Computed values

Compound & Case & Method & Remark & IIR per cell (E ⊥ surface) [km/mol] \\
\hline
adsorbate-free Si(001)-(2x1) & band of the bend of SiH bonded to three Si (2 modes per cell) at the reacting site after the step SiH4(g) → SiH3* + H* (at neighbouring atoms of two dimers in one row (bare Si and bare Ge)), 2.4 nm² cell & rev-vdW-DF2 & not checked against measurements; the product may have lower forms & 0.0 \\
SiO₂ (amorphous, surface OH: 4.1 nm⁻²) & band of the rock of CH2 bonded to C and Si (the higher in wavenumber of 2 such; one mode per cell) at the reacting site after the step O-H* + Si(nPr)(OMe)3 → O-Si(nPr)(OMe)2* + MeOH, 1.5 nm² cell & rev-vdW-DF2 & not checked against measurements; one small patch, and a learned potential made the glass; the product may have lower forms & 0.2 \\